Simulation summary

compound & symmetry & theory & reflectance (λ = 450 nm) [%] & reflectance (λ = 550 nm) [%] & reflectance (λ = 633 nm) [%] & reflectance (λ = 650 nm) [%] \\
\hline
orthorhombic Pd$_3$Ag & #65 & r2SCAN meta-GGA & 59 & 64 & 67 & 67 \\
orthorhombic W$_3$Fe & #65 & r2SCAN meta-GGA & 54 & 57 & 58 & 58 \\
Sr3Au3Zn8 & Immm & r2SCAN meta-GGA & 63 & 63 & 68 & 68 \\
cubic TiRhPtZn & #216 & r2SCAN meta-GGA & 51 & 42 & 48 & 48 \\
tetragonal ThNi$_2$Si$_2$ & #139 & r2SCAN meta-GGA & 46 & 48 & 47 & 46 \\
orthorhombic ScPd$_2$Al$_4$ & #62 & r2SCAN meta-GGA & 51 & 50 & 53 & 54 \\
cubic RhIrCuGe & #216 & r2SCAN meta-GGA & 49 & 52 & 57 & 57 \\
tetragonal Zr$_4$Pt$_2$O & #139 & r2SCAN meta-GGA & 49 & 49 & 50 & 51 \\
monoclinic Ca$_2$PtSb & #11 & r²SCAN+rVV10 & 46 & 47 & 46 & 45 \\
Bi3Te2Se & P-3m1 & r²SCAN+rVV10 & 71 & 66 & 62 & 61 \\
ScHfN2 & P4/mmm & r2SCAN meta-GGA & 3 & 80 & 90 & 90 \\
hexagonal CsMo$_3$Te$_3$ & #176 & r²SCAN+rVV10 & 41 & 39 & 36 & 36 \\
RhPd3As2 & Ibam & r2SCAN meta-GGA & 47 & 48 & 52 & 52 \\
Cs3Ag2Br6 & I4/mmm & r²SCAN+rVV10 & 6 & 7 & 8 & 8 \\
tetragonal Ti$_6$C$_2$N & #136 & r2SCAN meta-GGA & 45 & 45 & 44 & 44 \\
orthorhombic Mg$_2$NiPt & #65 & r2SCAN meta-GGA & 58 & 63 & 63 & 63 \\
monoclinic PtSn$_2$ & #14 & r2SCAN meta-GGA & 59 & 51 & 48 & 49 \\
orthorhombic Ta$_5$Nb$_2$W & #55 & r2SCAN meta-GGA & 53 & 57 & 62 & 63 \\
rhombohedral BaRh$_{12}$P$_6$ & #166 & r2SCAN meta-GGA & 47 & 48 & 49 & 49 \\
orthorhombic Sr$_3$Cu$_2$Sn$_7$ & #65 & r2SCAN meta-GGA & 54 & 59 & 63 & 64 \\
orthorhombic Ta$_3$W$_3$B$_4$ & #38 & r2SCAN meta-GGA & 51 & 52 & 55 & 56 \\
monoclinic La$_3$IrPt & #12 & r2SCAN meta-GGA & 40 & 37 & 44 & 45 \\
tetragonal Pt$_3$Zn$_2$ & #123 & r2SCAN meta-GGA & 55 & 60 & 61 & 62 \\
hexagonal HoHg$_3$ & #194 & r2SCAN meta-GGA & 60 & 66 & 73 & 74 \\
NiAgSn2 & P-3m1 & r2SCAN meta-GGA & 60 & 57 & 59 & 59 \\
Nb6PtCu & Pm-3 & r2SCAN meta-GGA & 67 & 63 & 65 & 66 \\
tetragonal La$_2$CoCu & #123 & r2SCAN meta-GGA & 55 & 52 & 45 & 46 \\
Zr4AlSi & I422 & r2SCAN meta-GGA & 52 & 50 & 51 & 51 \\
CaMgAl & Amm2 & r2SCAN meta-GGA & 62 & 63 & 71 & 72 \\
tetragonal SrCrO$_3$ & - & r²SCAN+U & 19 & 19 & 15 & 15 \\
rhombohedral As$_3$Se$_2$ & #166 & r²SCAN+rVV10 & 51 & 47 & 41 & 40 \\
tetragonal CaPd$_2$As$_2$ & #129 & r2SCAN meta-GGA & 28 & 58 & 66 & 67 \\